DFT results

At the r²SCAN level, tetragonal Hf$_{5}$Mn$_{4}$In (space group #123) shows an elastic tensor component C$_{11}$ of 225 GPa, an elastic tensor component C$_{12}$ of 55.1 GPa, an elastic tensor component C$_{13}$ of 88.3 GPa, an elastic tensor component C$_{33}$ of 157 GPa, an elastic tensor component C$_{44}$ of 63.0 GPa and an elastic tensor component C$_{66}$ of 52.0 GPa.
At the r2SCAN+rVV10 level, hexagonal CsGdS$_{2}$ (space group #194) shows a nearest-neighbour Gd–S distance of 2.79 angstrom and a nearest-neighbour Cs–S distance of 3.46 angstrom.
At the r²SCAN level, AcRhTcO6 (space group P312) shows an atomic volume of 13.9 Å³ per atom.
At the r²SCAN level, rhombohedral Sc$_{2}$PtZn$_{16}$ (space group #160) shows a nearest-neighbour Zn–Zn distance of 2.48 angstrom, a nearest-neighbour Pt–Zn distance of 2.62 angstrom, a nearest-neighbour Sc–Pt distance of 2.94 angstrom and a nearest-neighbour Sc–Zn distance of 2.98 angstrom.
At the r²SCAN level, Ti3Fe2Sn3 (space group P-62m) shows a density of electronic states at ε$_{F}$ of 0.35 per eV per atom.
At the r²SCAN level, hexagonal CaRu$_{6}$As$_{4}$ (space group #187) shows an elastic tensor component C$_{11}$ of 337 GPa, an elastic tensor component C$_{12}$ of 137 GPa, an elastic tensor component C$_{13}$ of 153 GPa, an elastic tensor component C$_{33}$ of 290 GPa and an elastic tensor component C$_{44}$ of 103 GPa.
According to r²SCAN, orthorhombic HoPS (space group #62) has a ratio of bulk modulus to shear modulus of 1.52, a longitudinal sound velocity of 5.11 km s⁻¹, a shear sound velocity of 3.03 km s⁻¹, a mean acoustic wave velocity of 3.35 km s⁻¹, a Debye temperature θ$_{D}$ of 371 K and a minimum lattice thermal conductivity κ$_{min}$ of 0.86 W/(m·K).
At the r2SCAN+rVV10 level, cubic Sb$_{3}$TeSe$_{3}$ (space group #217) shows an elastic tensor component C$_{11}$ of 55.2 GPa, an elastic tensor component C$_{12}$ of 19.8 GPa and an elastic tensor component C$_{44}$ of 8.6 GPa.